a photovoltaic cell's simulation (drift-diffusion, with HSE06's gap and AMSET on r²SCAN's bands) predicts that In12P10S3 (Cc) has a power conversion efficiency under lamp illumination of 23.0 %, a J–V curve fill factor under lamp irradiation of 75 %, a J_sc/P_in under the lamp of 453 mA/W and an open-circuit voltage (V_OC) under the lamp of 0.67 V.
a photovoltaic cell's simulation (drift-diffusion, with HSE06's gap and AMSET on r²SCAN's bands) predicts that Cd2InLiTe4 (#31) (light: lamp, lifetime: 1, gap: HSE06, bands: semilocal) has a power conversion efficiency under lamp illumination of 29.4 %, an open-circuit voltage (V_OC) under the lamp of 0.82 V, a J_sc/P_in under the lamp of 462 mA/W and a J–V curve fill factor under lamp irradiation of 77 %.